DFT results

When the (111) surface of B2 ZrPd (space group Pm-3m) (ending in half a plane of Zr over Pd) is calculated with r2SCAN, the vertical relaxation of surface zirconium (negative towards the centre of the slab) is -0.21 Å.